Calculated properties

- bare W(110) slab, surface W atom (bonded to 10 W, and to O of the adsorbate; 0.1 Å above the adsorbate-free surface's top heavy atom; one of 2 alike) beside intact adsorbed acetylacetone (enol), at a coverage of 0.88/nm²: PBEsol ΔSCF on r2SCAN+rVV10 geometries (remark: its lab check passed, but had no case like this) BE(W 4f7/2) relative to the Fermi edge with single-line experimental calibration 31.41 eV, W 4f7/2 CLS relative to the substrate component 0.02 eV